| compound | symmetry | system | theory | remark | result | measured |
|---|---|---|---|---|---|---|
| barium indium oxide (BaIn2O2) | I4_1/amd, No. 141 | cell parameters taken from BaAu2O2 | PBEsol | without LO-TO splitting | highest optical phonon frequency at Γ 473 cm-1 | - |
| ZrPtS2Se2 | P3m1, No. 156 | - | LDA | - | calculated energy band gap 0.0 eV | - |
| barium indium phosphide (BaInP) | P3m1, No. 156 | - | HSE06 | doubtful: it includes the strain energy of another functional's geometry | E_f -0.8 eV/atom | - |
| Ti2FeIr2PdAl2 | P-4m2 | +2% biaxial strain in the (001) plane, other dimensions held | r²SCAN | without LO-TO splitting | highest optical phonon frequency at Γ 334 cm-1 | - |
| YBiV2O8 | I-4m2 | - | LDA | - | E_f -2.8 eV/atom | - |
| LiNbO3-type magnesium metastannate | - | - | r²SCAN | - | E_f -2.4 eV/atom | - |
| Ti-Co-Ir compound Ti2CoIr3 | R-3m, No. 166 | - | HSE06 | - | calculated energy band gap 0.0 eV | - |
| rubidium potassium rhenium oxide (RbK2ReO4) | I-4, No. 82 | - | PBEsol | - | E_f -1.7 eV/atom | - |
| Sr2MgSbAs | Cmc2_1, No. 36 | - | PBEsol | - | cell volume per atom 31 Å³/atom | - |
| gamma′-gallium(II) selenide | - | -3% (0001) biaxial strain | PBEsol+D3 | - | calculated energy band gap 1.1 eV | unstrained GaSe (phase not stated): band gap 2.0 eV (approximate value) |
| B2NAs | P-4m2, No. 115 | +1.6% [001] uniaxial strain, lateral dimensions fixed | r²SCAN | - | E_strain 3.323 meV atom⁻¹; uniaxial stress (tension positive) 7.230 GPa | - |
| Ba2Au4ZnGaIn2 | C222, No. 21 | +2% (001) biaxial strain | r²SCAN | - | cell volume per atom 25 Å³/atom | - |
| Al3PAsSb | C222, No. 21 | under uniaxial strain of -3% in the [010] direction | r²SCAN | - | lattice parameter a 5.832 angstrom; unit cell dimension b 16.80 angstrom; c lattice constant 5.833 angstrom; theoretical density 3.587 g/cm³; mean nearest-neighbor separation 2.450 angstrom; minimum first-shell distance around Sb 2.601 angstrom | - |
| LaAg2GeSi | I4mm, No. 107 | +2.4% (001) biaxial strain | HSE06 | - | lowest optical-branch frequency at the BZ center (negative for an imaginary mode) 72.59 cm-1 | - |
| Mo-Cu compound MoCu2 | P6/mmm, No. 191 | - | BEEF-vdW | without LO-TO splitting | highest optical phonon frequency at Γ 244 cm-1 | - |
| bronze-phase titania | - | under uniaxial strain of +0.5% in the [001] direction | HISS | - | calculated energy band gap 5.1 eV | TiO2 (TiO2 (B), C2/m): band gap 3.0 eV (n-type) |
| Zr3TaC2N2 | R-3m | +3% biaxial strain in the (0001) plane | SCAN+rVV10 | - | calculated energy band gap 0.0 eV | - |
| Eu-Pd-Pt-Ag compound EuPd2Pt2Ag | Imm2, No. 44 | - | HSE06 | - | E_f -0.5 eV/atom | - |
| gray antimony (Sb) | - | -0.5% (11-20) biaxial strain | LDA | doubtful: the k-mesh, or the interpolation on it, may be too coarse | near-Fermi-level density of states (DOS, window half-width ≈ 0.2 eV) 0.069 states/eV per atom | - |
| Ba-La-Cd compound BaLa2Cd | P4mm, No. 99 | - | PET-MAD-S 1.6 (machine-learned potential) | - | Voigt–Reuss–Hill shear modulus 12.99 GPa; Hill Young's modulus EH 33.14 GPa; elastic stiffness c11 41.43 GPa; elastic stiffness c12 14.59 GPa; elastic stiffness c13 19.93 GPa; elastic stiffness c33 30.67 GPa | - |
| V3Mo2 | I4/mmm | - | vdW-DF3-opt1 | - | near-Fermi-level density of states (DOS, window half-width ≈ 0.2 eV) 0.958 states/eV per atom | - |
| strontium tin sulfide (Sr6SnS8) | Fm-3m, No. 225 | cell parameters taken from Ca6SnS8 | PBEsol | without LO-TO splitting | highest optical phonon frequency at Γ 309 cm-1 | - |
| zirconium tin oxide (ZrSnO4) | I-4m2, No. 119 | - | B3PW91 | - | calculated Eg (direct) 5.500 eV | - |
| Ti-Cu compound Ti3Cu | Pm-3n, No. 223 | - | MACE-MPA-0 (machine-learned potential) | - | lowest optical-branch frequency at the BZ center (negative for an imaginary mode) 142.3 cm-1 | - |
| Cd-Ag compound CdAg3 | P-6m2, No. 187 | - | LDA | - | near-Fermi-level density of states (DOS, window half-width ≈ 0.2 eV) 0.281 states/eV per atom | - |
| HgIn2TeSe3 | Cm | - | mBEEF | - | CBM effective mass 0.12 m0 | - |
| Ru-Ir-Ga compound RuIrGa2 | P4/mmm, No. 123 | - | LAK | - | cell volume per atom 14 Å³/atom | - |
| Mg-Y-Ag compound MgY2Ag | P4mm, No. 99 | - | HSE06 | - | calculated energy band gap 0.0 eV | - |
| Ru-Au-Zn-Sn compound RuAuZnSn | F-43m, No. 216 | - | r2SCAN+SOC | - | cell volume per atom 16 Å³/atom | - |
| Cu2GaAlS3Se | P1 | on the lattice of Cu2InAlS3Se | PBEsol0+SOC | - | calculated energy band gap 2.8 eV | - |
| Cu2InGaSe3S | Cm, No. 8 | - | PBEsol | - | E_f -0.5 eV/atom | - |
| strontium calcium scandium oxide (SrCaSc4O8) | F-43m, No. 216 | - | PBEsol | - | longitudinal sound velocity vl (polycrystalline) 7.224 km/s; polycrystalline shear wave velocity 3.413 km/s; elastic-constant Debye temperature TD 479.9 K | - |